DFT results

[DFT-HSE06] potassium metaphosphate (KPO3) (P2_1/c), fluorine-on-oxygen substitution, site 4e at 0.27 0.55 0.03: (-1/+1) level relative to the valence band maximum = 4.30 eV, (-1/+1) level's depth below the conduction band minimum = 2.74 eV
[DFT-HSE06] barium zinc pyrophosphate (BaZnP2O7) (P-1), zinc self-interstitial (remark: further charges may be stable): (0/+2) level relative to the valence band maximum = 3.97 eV, (0/+2) level's depth below the conduction band minimum = 2.54 eV
[DD-RSH-CAM] CaAl4O7 (C2/c), interstitial H: (-1/+1) level relative to the valence band maximum = 5.83 eV, (-1/+1) level's depth below the conduction band minimum = 2.45 eV
[DFT-HSE06] Cd4BeS5 (I-4), sulfur-site vacancy, site 2c at 0 0.5 0.25: (0/+2) level relative to the valence band maximum = 1.41 eV, (0/+2) level's depth below the conduction band minimum = 1.19 eV